Simulation summary

formula, case, functional, remark, result
CH3CH2OH(ads) → CH3CH2O(ads) + H(ads) on Mo(110) at a CO precoverage of 10.7 nm⁻², periodic surface cell of 1.12 square nanometres, harmonic transition-state theory on r2SCAN+rVV10//rev-vdW-DF2, the same calculation in rev-vdW-DF2 missed its lab check on clean surfaces' barriers, "log10 of the forward rate constant in s⁻¹ at 200 °C 10.5; log10 of the forward rate constant in s⁻¹ at 300 °C 11.0; log10 of the forward rate constant in s⁻¹ at 400 °C 11.3; log10 of the reverse rate constant in s⁻¹ at 300 °C, per site at unit coverages 0.1"
reaction Al(CH3CH(CH2)CH3)(hfac)* → Al(hfac)* + CH3CH(CH2)CH3* on Al/Cu-terminated η2-CuAl(001) (axes b < c < a), hfac: hexafluoroacetylacetonate, harmonic transition-state theory on r2SCAN+rVV10//rev-vdW-DF2, the same calculation in rev-vdW-DF2 missed its lab check on barriers, "log10 of the forward rate constant in s⁻¹ at 200 °C -7.2; log10 of the forward rate constant in s⁻¹ at 300 °C -3.6; log10 of the forward rate constant in s⁻¹ at 400 °C -1.2; log10 of the reverse rate constant in s⁻¹ at 300 °C, per site at unit coverages 2.8"
reaction Ta((CH3)3CN)(HN(CH3)2)(N(CH3)2)2(NH)* → Ta((CH3)3CN)(N(CH3)2)2(NH)* + HN(CH3)2* on N-terminated ε-TaN(10-11), -, harmonic transition-state theory on r2SCAN+rVV10//rev-vdW-DF2, "the same calculation in rev-vdW-DF2 missed its lab check on barriers; only an estimate, as no saddle converged", "log10 of the forward rate constant in s⁻¹ at 200 °C 6.7; log10 of the forward rate constant in s⁻¹ at 300 °C 7.8; log10 of the forward rate constant in s⁻¹ at 400 °C 8.6; log10 of the reverse rate constant in s⁻¹ at 300 °C, per site at unit coverages -9.4"
reaction Rh(C2H4)2(acac)* → Rh(C2H4)(acac)* + C2H4* on Rh(111) precovered with 6.4 CH3 per nm², "1.57 nm² cell, acac: acetylacetonate", harmonic transition-state theory on optB88-vdW//rev-vdW-DF2, "the same calculation in rev-vdW-DF2 missed its lab check on clean surfaces' barriers; a lower path may have been missed; DFT didn't follow the whole path; may be too fast, as any rise to the separated fragments isn't counted", "log10 of the forward rate constant in s⁻¹ at 200 °C -2.6; log10 of the forward rate constant in s⁻¹ at 300 °C -0.2; log10 of the forward rate constant in s⁻¹ at 400 °C 1.5; log10 of the reactive sticking probability at 300 °C, assuming no blocking by the layer -7.4"
breakdown of CHNH2 already adsorbed on Si/Ti-terminated Ti5Si3(0001) into NH2* and CH*, -, harmonic transition-state theory on optB88-vdW//rev-vdW-DF2, the same calculation in rev-vdW-DF2 missed its lab check on barriers; the program warned about an electronic state, "log10 of the forward rate constant in s⁻¹ at 200 °C 7.4; log10 of the forward rate constant in s⁻¹ at 300 °C 8.6; log10 of the forward rate constant in s⁻¹ at 400 °C 9.4; log10 of the reverse rate constant in s⁻¹ at 300 °C, per site at unit coverages -3.0"
reaction Si2Cl6* → 2 SiCl3* on Si-terminated tetragonal MoSi2(112) precovered with 3.2 N(CH3)2 per nm², periodic surface cell of 1.24 square nanometres, harmonic transition-state theory on rev-vdW-DF2, "this method missed its lab check on clean surfaces' barriers; DFT didn't follow the whole path; may be too fast, as any rise to the separated fragments isn't counted; further bonds break past the saddle", "log10 of the forward rate constant in s⁻¹ at 200 °C -6.3; log10 of the forward rate constant in s⁻¹ at 300 °C -3.2; log10 of the forward rate constant in s⁻¹ at 400 °C -1.0; log10 of the reactive sticking probability at 300 °C, assuming no blocking by the layer -15.5"
splitting of chemisorbed CH3N(CH3)CH2CH2N into adsorbed CH3N(CH2)CH2CH2N and a hydrogen adatom on Al-terminated Ni2Al3(10-11), -, harmonic transition-state theory on rev-vdW-DF2, this method missed its lab check on barriers, "log10 of the forward rate constant in s⁻¹ at 200 °C 0.3; log10 of the forward rate constant in s⁻¹ at 300 °C 2.5; log10 of the forward rate constant in s⁻¹ at 400 °C 4.1; log10 of the reverse rate constant in s⁻¹ at 300 °C, per site at unit coverages -3.9"
reaction NiCp2* → Ni(cyclo[CCHCHCHCH])(Cp)* + H* on Ni/Si-terminated NiSi(010) (axes b < a < c), -, harmonic transition-state theory on rev-vdW-DF2, this method missed its lab check on barriers, log10 of the forward rate constant in s⁻¹ at 200 °C 5.3; log10 of the forward rate constant in s⁻¹ at 300 °C 6.7; log10 of the forward rate constant in s⁻¹ at 400 °C 7.7; log₁₀ of the surface reaction probability per collision from the gas phase at 300 °C 0.0
reaction Ru(cymene)(chd)* → Ru(chd)* + cymene* on Ru(10-15) precovered with 0.6 cymene per nm², "1.69 nm² cell, chd: 1,3-cyclohexadiene, cymene: p-cymene", harmonic transition-state theory on RPBE//rev-vdW-DF2, "an adsorbate's ring lies on the surface, and has nearly left its metal; it may split as it lands; the barrier may be far too high, as the path may not begin at the reactant's lowest pose; the search may have missed a lower arrangement of the layer; may be too fast, as any rise to the separated fragments isn't counted", log10 of the forward rate constant in s⁻¹ at 200 °C 2.8; log10 of the forward rate constant in s⁻¹ at 300 °C 4.6; log10 of the forward rate constant in s⁻¹ at 400 °C 5.8
the reaction Co(iPr-amd)2* → Co(CH3CH(CH2)NC(CH3)NCH(CH3)CH3)(iPr-amd)* + H* on Co/Si-terminated CoSi(100) precovered with 5.1 Cl per nm², "1.56 nm² cell, iPr-amd: N,N'-diisopropylacetamidinate", harmonic transition-state theory on RPBE//rev-vdW-DF2, "includes a transfer of charge that depends on the cell, and is probably overstated; the surface itself rearranges; the layer rearranges into a higher form than its reference, and a lower one may exist; may be too fast, as any rise to the separated fragments isn't counted; may be bound too weakly, as this method favours another spin", log10 of the forward rate constant in s⁻¹ at 200 °C -50.8; log10 of the forward rate constant in s⁻¹ at 300 °C -40.6; log10 of the forward rate constant in s⁻¹ at 400 °C -33.5
dissociation step Mo(HI)(NH)I(ad) → Mo(NH)I(ad) + HI(ad) on β-Mo2N(001) with mixed Mo/N termination, -, harmonic transition-state theory on r2SCAN+rVV10//rev-vdW-DF2, the same calculation in rev-vdW-DF2 missed its lab check on barriers; the program warned about an electronic state, "log10 of the forward rate constant in s⁻¹ at 200 °C 12.4; log10 of the forward rate constant in s⁻¹ at 300 °C 12.5; log10 of the forward rate constant in s⁻¹ at 400 °C 12.5; log10 of the reverse rate constant in s⁻¹ at 300 °C, per site at unit coverages 9.3"
splitting of chemisorbed SiCl3N(CH3)2 into adsorbed SiCl2N(CH3)2 and a chlorine adatom on Si-terminated Mo5Si3(110), -, harmonic transition-state theory on optB88-vdW//rev-vdW-DF2, the same calculation in rev-vdW-DF2 missed its lab check on barriers; the saddle is mainly another motion than the bond's breaking, "log10 of the forward rate constant in s⁻¹ at 200 °C 6.1; log10 of the forward rate constant in s⁻¹ at 300 °C 7.0; log10 of the forward rate constant in s⁻¹ at 400 °C 7.7; log10 of the reverse rate constant in s⁻¹ at 300 °C, per site at unit coverages -4.8; log₁₀ of the surface reaction probability per collision from the gas phase at 300 °C -4.5"
reaction AlCpI* → Al(Cp)* + I* on Al-terminated NiAl(100), -, harmonic transition-state theory on r2SCAN+rVV10//rev-vdW-DF2, "the same calculation in rev-vdW-DF2 missed its lab check on barriers; an adsorbate's ring lies on the surface, and has nearly left its metal", "log10 of the forward rate constant in s⁻¹ at 200 °C 10.7; log10 of the forward rate constant in s⁻¹ at 300 °C 11.0; log10 of the forward rate constant in s⁻¹ at 400 °C 11.3; log10 of the reverse rate constant in s⁻¹ at 300 °C, per site at unit coverages 8.7"
HCHO* → HCO* + H* on Si-terminated HfSi(210) (b < c < a), -, harmonic transition-state theory on r2SCAN+rVV10//rev-vdW-DF2, the same calculation in rev-vdW-DF2 missed its lab check on barriers, "log10 of the forward rate constant in s⁻¹ at 200 °C 5.5; log10 of the forward rate constant in s⁻¹ at 300 °C 6.9; log10 of the forward rate constant in s⁻¹ at 400 °C 7.9; log10 of the reverse rate constant in s⁻¹ at 300 °C, per site at unit coverages 8.0; log₁₀ of the surface reaction probability per collision from the gas phase at 300 °C 0.0"
BOC(CF3)(CHC(CF3)(O))* → hfac* + B* on the Ir(100) surface, hfac: hexafluoroacetylacetonate, harmonic transition-state theory on optB88-vdW//rev-vdW-DF2, the same calculation in rev-vdW-DF2 missed its lab check on barriers, "log10 of the forward rate constant in s⁻¹ at 200 °C 1.0; log10 of the forward rate constant in s⁻¹ at 300 °C 3.0; log10 of the forward rate constant in s⁻¹ at 400 °C 4.5; log10 of the reverse rate constant in s⁻¹ at 300 °C, per site at unit coverages 3.0"
the reaction AlH2(Cp)* → AlH2* + (Cp)* on Al/Co-terminated CoAl(110), -, harmonic transition-state theory on rev-vdW-DF2, "this method missed its lab check on barriers; an adsorbate's ring lies on the surface, and has nearly left its metal; the program warned about an electronic state", log10 of the forward rate constant in s⁻¹ at 200 °C 6.6; log10 of the forward rate constant in s⁻¹ at 300 °C 7.8; log10 of the forward rate constant in s⁻¹ at 400 °C 8.7
the reaction H2* → 2 H* on Al/Sc-terminated Al3Sc(111) precovered with 16.4 Al per nm², 1.16 nm² cell, harmonic transition-state theory on RPBE//rev-vdW-DF2, -, log10 of the forward rate constant in s⁻¹ at 200 °C 1.0; log10 of the forward rate constant in s⁻¹ at 300 °C 2.5; log10 of the forward rate constant in s⁻¹ at 400 °C 3.5; log₁₀ of the surface reaction probability per collision from the gas phase at 300 °C -9.4
dissociation of adsorbed CH3C(CH2)(CH3)NH2 into adsorbed CH3C(CH2)2NH2 and H on Pt(111), -, harmonic transition-state theory on RPBE//rev-vdW-DF2, -, "log10 of the forward rate constant in s⁻¹ at 200 °C 3.7; log10 of the forward rate constant in s⁻¹ at 300 °C 5.3; log10 of the forward rate constant in s⁻¹ at 400 °C 6.3; log10 of the reverse rate constant in s⁻¹ at 300 °C, per site at unit coverages 4.4"
WOF* dissociation into WF* and O* on the Si-terminated (112) surface of tetragonal WSi2 with 9.6 preadsorbed F atoms per nm², periodic surface cell of 1.24 square nanometres, harmonic transition-state theory on r2SCAN+rVV10//rev-vdW-DF2, "the same calculation in rev-vdW-DF2 missed its lab check on clean surfaces' barriers; the surface itself rearranges; the layer rearranges into a higher form than its reference, and a lower one may exist; the barrier may be too high, as the path starts above the reactants' lowest state; may include a further rebuilding of the surface", log10 of the forward rate constant in s⁻¹ at 200 °C -4.2; log10 of the forward rate constant in s⁻¹ at 300 °C -1.2; log10 of the forward rate constant in s⁻¹ at 400 °C 1.0
reaction CoCp(CO)2* → CoCp(CO)* + CO* on Si-terminated CoSi2(111) precovered with 5.4 CH3 per nm², periodic surface cell of 1.49 square nanometres, harmonic transition-state theory on rev-vdW-DF2, "this method missed its lab check on clean surfaces' barriers; the surface itself rearranges; may be too fast, as any rise to the separated fragments isn't counted", "log10 of the forward rate constant in s⁻¹ at 200 °C 10.5; log10 of the forward rate constant in s⁻¹ at 300 °C 11.0; log10 of the forward rate constant in s⁻¹ at 400 °C 11.3; log10 of the reactive sticking probability at 300 °C, assuming no blocking by the layer 0.0"
the reaction hfac* → CF2C(O)CHC(CF3)O* + F* on Al/Cu-terminated θ-CuAl2(101), hfac: hexafluoroacetylacetonate, harmonic transition-state theory on r2SCAN+rVV10//rev-vdW-DF2, the same calculation in rev-vdW-DF2 missed its lab check on barriers; the surface itself rearranges, "log10 of the forward rate constant in s⁻¹ at 200 °C 10.3; log10 of the forward rate constant in s⁻¹ at 300 °C 10.8; log10 of the forward rate constant in s⁻¹ at 400 °C 11.2; log10 of the reverse rate constant in s⁻¹ at 300 °C, per site at unit coverages -1.4"
reaction Zr(CH3O)(MeCp)* → Zr(MeCp)* + CH3O* on Si-terminated ZrSi2(021) (axes c < a < b), -, harmonic transition-state theory on rev-vdW-DF2, this method missed its lab check on barriers, "log10 of the forward rate constant in s⁻¹ at 200 °C 5.9; log10 of the forward rate constant in s⁻¹ at 300 °C 7.2; log10 of the forward rate constant in s⁻¹ at 400 °C 8.1; log10 of the reverse rate constant in s⁻¹ at 300 °C, per site at unit coverages 3.8"
reaction Al(CH3CH(CH2)CH3)3* → Al(CH3CH(CH2)CH3)2* + CH3CH(CH2)CH3* on Al-terminated RuAl(100) precovered with 1.2 chd per nm², "1.61 nm² cell, chd: 1,3-cyclohexadiene", harmonic transition-state theory on optB88-vdW//rev-vdW-DF2, "the same calculation in rev-vdW-DF2 missed its lab check on clean surfaces' barriers; the path may rise further; only an estimate, as no saddle converged; may be too fast, as any rise to the separated fragments isn't counted", log10 of the forward rate constant in s⁻¹ at 200 °C 10.9; log10 of the forward rate constant in s⁻¹ at 300 °C 11.1; log10 of the forward rate constant in s⁻¹ at 400 °C 11.2
formation of SiH3SiH2* and SiH3* from Si3H8* on the Si-terminated (10-12) face of TaSi2 precoated with silicon at 11.8 at./nm², periodic surface cell of 1.53 square nanometres, harmonic transition-state theory on RPBE//rev-vdW-DF2, "the reactant is unbound in this method, so this means little", log10 of the forward rate constant in s⁻¹ at 200 °C -0.9; log10 of the forward rate constant in s⁻¹ at 300 °C 1.3; log10 of the forward rate constant in s⁻¹ at 400 °C 2.8
*Hf(NH3)I3 → *Hf(NH3)I2 + *I on the Hf/N-terminated HfN(100) facet, -, harmonic transition-state theory on rev-vdW-DF2, this method missed its lab check on barriers, "log10 of the forward rate constant in s⁻¹ at 200 °C 10.2; log10 of the forward rate constant in s⁻¹ at 300 °C 10.6; log10 of the forward rate constant in s⁻¹ at 400 °C 10.9; log10 of the reverse rate constant in s⁻¹ at 300 °C, per site at unit coverages 11.1"
the reaction Si2H6* + Cl* → SiH3SiH2* + HCl* on Si-terminated TiSi(210) (axes b < c < a), -, harmonic transition-state theory on optB88-vdW//rev-vdW-DF2, "the same calculation in rev-vdW-DF2 missed its lab check on barriers; an adsorbate has partly split; only an estimate, as no saddle converged", "log10 of the forward rate coefficient in s⁻¹ per surface site at 200 °C, for unit coverages of the reactants -0.5; log10 of the forward rate coefficient in s⁻¹ per surface site at 300 °C, for unit coverages of the reactants 1.8; log10 of the forward rate coefficient in s⁻¹ per surface site at 400 °C, for unit coverages of the reactants 3.4"
the reaction AlI3* → AlI2* + I* on Al-terminated Al3Ti(110) precovered with 15.0 F per nm², 1.4 nm² cell, harmonic transition-state theory on r2SCAN+rVV10//rev-vdW-DF2, "the same calculation in rev-vdW-DF2 missed its lab check on clean surfaces' barriers; the surface itself rearranges; it may split as it lands; the layer has a lower arrangement that the search missed; the layer rearranges into a higher form than its reference, and a lower one may exist; may include a further rebuilding of the surface; only an estimate, as no saddle converged; may be too fast, as any rise to the separated fragments isn't counted", log10 of the forward rate constant in s⁻¹ at 200 °C -2.8; log10 of the forward rate constant in s⁻¹ at 300 °C -0.1; log10 of the forward rate constant in s⁻¹ at 400 °C 1.7
Si3H8* dissociation to SiH3SiH2* and SiH3* on the Si-terminated Mo3Si(110) surface at a precoverage of 17.0 O nm⁻², periodic surface cell of 1.35 square nanometres, harmonic transition-state theory on RPBE//rev-vdW-DF2, "the surface itself rearranges; the layer rearranges into a lower form than its reference; an adsorbed state may be short-lived; it may split as it lands; the layer has a lower arrangement that the search missed; the program warned about an electronic state; counts from the reactant's rearranged layer; the top may be too high, as its layer is in a higher form than the reactant's; the search may have missed a lower arrangement of the layer; may include a further rebuilding of the surface; no saddle, and the path may rise further; the reactant is unbound in this method, so this means little", log10 of the forward rate constant in s⁻¹ at 200 °C -20.6; log10 of the forward rate constant in s⁻¹ at 300 °C -14.5; log10 of the forward rate constant in s⁻¹ at 400 °C -10.2